First-principles data

1. Sr$_{2}$C$_{2}$S (space group #166): r2SCAN+rVV10 density 3.37 g/cm^3, energy relative to competing phases 47 meV atom⁻¹, E$_{coh}$ per atom 5.53 eV per atom
2. GdRuO$_{4}$ (space group #29): r²SCAN density 7.31 g/cm^3, energy relative to competing phases 41 meV atom⁻¹, E$_{coh}$ per atom 5.82 eV per atom
3. NbInSn (space group #2): r²SCAN density 8.02 g/cm^3, energy relative to competing phases 20 meV atom⁻¹, E$_{coh}$ per atom 4.14 eV per atom, DOS(E$_{F}$) 0.45 per eV per atom
4. indium (In) (space group #139): r²SCAN density 7.25 g/cm^3, E$_{coh}$ per atom 2.40 eV per atom, DOS(E$_{F}$) 0.409 per eV per atom; vs experiment: density 7.3 g/cm³ (face-centred tetragonal, 293 K), cohesive energy 2.52 eV per atom (0 K)
5. BaZnW$_{2}$Te$_{6}$ (space group #2): r²SCAN density 6.92 g/cm^3, energy relative to competing phases 93 meV atom⁻¹, E$_{coh}$ per atom 3.82 eV per atom, DOS(E$_{F}$) 0.30 per eV per atom
6. In2MoO5 (space group I-4): r2SCAN+U density 6.81 g/cm^3, energy relative to competing phases 75 meV atom⁻¹
7. La$_{2}$Pd$_{17}$ (space group #166): r²SCAN density 10.66 g/cm^3, energy relative to competing phases 10 meV atom⁻¹, E$_{coh}$ per atom 4.45 eV per atom, DOS(E$_{F}$) 1.17 per eV per atom
8. Fe$_{11}$O$_{16}$ (space group #20): r2SCAN+U density 4.89 g/cm^3, energy relative to competing phases 18 meV atom⁻¹
9. ZrNbTe5 (space group P21/m), no spin: r2SCAN+rVV10 density 6.79 g/cm^3, E$_{coh}$ per atom 4.29 eV per atom, DOS(E$_{F}$) 0.403 per eV per atom
10. Ag$_{3}$NiNbO$_{5}$ (space group #12): r2SCAN+U density 6.87 g/cm^3, energy relative to competing phases 32 meV atom⁻¹
11. Hf2Mn2CoGa (space group C2/m): r²SCAN density 10.82 g/cm^3, energy relative to competing phases 44 meV atom⁻¹, E$_{coh}$ per atom 4.79 eV per atom, DOS(E$_{F}$) 0.64 per eV per atom
12. Ta$_{2}$Mn (space group #139): r²SCAN density 14.89 g/cm^3, E$_{coh}$ per atom 6.45 eV per atom, DOS(E$_{F}$) 0.351 per eV per atom
13. Ni$_{2}$Pd (space group #164): r2SCAN+rVV10 density 10.23 g/cm^3, E$_{coh}$ per atom 4.68 eV per atom, DOS(E$_{F}$) 1.231 per eV per atom
14. SrY$_{2}$Se$_{4}$ (space group #10): r²SCAN density 4.54 g/cm^3, E$_{coh}$ per atom 5.12 eV per atom; vs experiment: SrY2Se4 (CaFe2O4 type, Pnma): density 5 g/cm³ (X-ray density)
15. ZrMnPd$_{6}$ (space group #123): r²SCAN density 10.53 g/cm^3, energy relative to competing phases 1 meV atom⁻¹, E$_{coh}$ per atom 4.81 eV per atom, DOS(E$_{F}$) 0.61 per eV per atom
16. PrZrCl$_{7}$ (space group #2): r2SCAN+rVV10 density 3.22 g/cm^3, energy relative to competing phases 23 meV atom⁻¹
17. iron diboride (FeB$_{2}$) (space group #141): r²SCAN density 5.42 g/cm^3, E$_{coh}$ per atom 5.66 eV per atom, DOS(E$_{F}$) 0.374 per eV per atom
18. LiBiSe$_{2}$ (space group #227): r2SCAN+rVV10 density 6.50 g/cm^3, energy relative to competing phases -20 meV atom⁻¹, E$_{coh}$ per atom 3.22 eV per atom
19. Ag2Te (space group P4/nmm), no spin: r2SCAN+rVV10 density 8.62 g/cm^3, E$_{coh}$ per atom 3.01 eV per atom, DOS(E$_{F}$) 0.104 per eV per atom; vs experiment: Ag2Te (P21/c): density 8.318 g/cm³, cohesive energy 2.82 eV per atom (heats of formation)
20. SnC (space group P-3m1): r2SCAN+rVV10 density 4.73 g/cm^3, energy relative to competing phases 64 meV atom⁻¹, E$_{coh}$ per atom 5.52 eV per atom, DOS(E$_{F}$) 0.15 per eV per atom
21. CsPbVSe$_{4}$ (space group #2): r2SCAN+rVV10 density 5.18 g/cm^3, energy relative to competing phases 2 meV atom⁻¹, E$_{coh}$ per atom 3.73 eV per atom
22. AlGe$_{5}$ (space group #12): r²SCAN density 4.92 g/cm^3, energy relative to competing phases 32 meV atom⁻¹, E$_{coh}$ per atom 3.80 eV per atom, DOS(E$_{F}$) 0.07 per eV per atom
23. AuScTe$_{3}$ (space group #1): r2SCAN+rVV10 density 7.34 g/cm^3, energy relative to competing phases 64 meV atom⁻¹, E$_{coh}$ per atom 3.80 eV per atom, DOS(E$_{F}$) 0.23 per eV per atom
24. SnVF$_{4}$ (space group #15): r2SCAN+U+rVV10 density 5.07 g/cm^3, energy relative to competing phases 38 meV atom⁻¹
25. Sr5GeP2 (space group Cmcm), no spin: r²SCAN density 3.78 g/cm^3, E$_{coh}$ per atom 3.46 eV per atom, DOS(E$_{F}$) 0.023 per eV per atom
26. silver trifluoride (AgF$_{3}$) (space group #178): r²SCAN density 4.86 g/cm^3, energy relative to competing phases 5 meV atom⁻¹, E$_{coh}$ per atom 2.51 eV per atom
27. MgRu$_{2}$Te$_{5}$ (space group #31): r2SCAN+rVV10 density 7.30 g/cm^3, energy relative to competing phases 57 meV atom⁻¹, E$_{coh}$ per atom 3.98 eV per atom
28. FePb$_{2}$Sb (space group #139): r2SCAN+rVV10 density 9.63 g/cm^3, energy relative to competing phases 136 meV atom⁻¹, E$_{coh}$ per atom 3.37 eV per atom, DOS(E$_{F}$) 0.45 per eV per atom
29. Ga$_{2}$Si (space group #51): r²SCAN density 4.95 g/cm^3, energy relative to competing phases 108 meV atom⁻¹, E$_{coh}$ per atom 3.34 eV per atom, DOS(E$_{F}$) 0.25 per eV per atom
30. TiAg$_{2}$ (space group #191): optB86b-vdW density 8.67 g/cm^3, DOS(E$_{F}$) 0.836 per eV per atom
31. strontium manganite (SrMnO$_{3}$) (space group #194): r2SCAN+U density 5.61 g/cm^3, energy relative to competing phases 16 meV atom⁻¹
32. zinc chromite (ZnCr$_{2}$O$_{4}$) (space group #227): r2SCAN+U density 5.36 g/cm^3, energy relative to competing phases -66 meV atom⁻¹; vs experiment: density 5.3 g/cm³ (spinel)